DFT results

With r2SCAN with spin–orbit coupling, we obtain for CrNa3H7 (space group Cm) a Cr orbital moment for magnetization along [1 0 0.26] of -0.012 Bohr magnetons and a Cr orbital moment for magnetization along the b axis of -0.012 Bohr magnetons.
With r2SCAN with spin–orbit coupling, we obtain for Ir2VTi3 (space group P-3m1) a μ_orb of V (spins ∥ c) of 0.029 Bohr magnetons, a μ_orb of V (spins ∥ a) of 0.018 Bohr magnetons and a μ_orb of Ir (spins ∥ a) of 0.008 Bohr magnetons.
With r2SCAN with spin–orbit coupling, we obtain for CaMnIn5 (space group P4/mmm) a μ_orb of Mn (spins ∥ c) of 0.000 Bohr magnetons and a μ_orb of Mn (spins ∥ a) of 0.011 Bohr magnetons.
Calculations on CrGeS3 (space group R-3) with r2SCAN with spin–orbit coupling yield a μ_orb of Cr (spins ∥ c) of -0.017 Bohr magnetons and a μ_orb of Cr (spins ∥ a) of -0.015 Bohr magnetons.
Calculations on PbZnMnF6 (space group P-31c) with r2SCAN with spin–orbit coupling yield a μ_orb of Mn (spins ∥ c) of 0.002 Bohr magnetons and a μ_orb of Mn (spins ∥ [1 −1 0]) of 0.002 Bohr magnetons.
Calculations on iron(III) iodate (space group P6_3) with r2SCAN with spin–orbit coupling yield a μ_orb of Fe (spins ∥ c) of 0.016 Bohr magnetons and a μ_orb of Fe (spins ∥ a) of 0.016 Bohr magnetons.
With r2SCAN with spin–orbit coupling, we obtain for MnCr2V (space group I4/mmm) a μ_orb of Mn (spins ∥ c) of 0.010 Bohr magnetons and a μ_orb of Mn (spins ∥ a) of 0.009 Bohr magnetons.
With r2SCAN with spin–orbit coupling, we obtain for Ba2VB2O6 (space group C2/m) a V orbital moment for magnetization along [0.36 0.12 1] of -0.025 Bohr magnetons and a V orbital moment for magnetization along [−0.59 1 −0.04] of -0.026 Bohr magnetons.